First-principles data

crystal  space group  functional  remark  ΔH_mix relative to BaCaTi2O6 (P4/mmm) and SrCaTi2O6 (P4/mmm) [meV atom⁻¹]
BaSrCa2Ti4O12  I4/mmm  SevenNet-0+D3(BJ) (machine-learned potential)  doubtful: the cell and its end members may not have kept one structure  2.389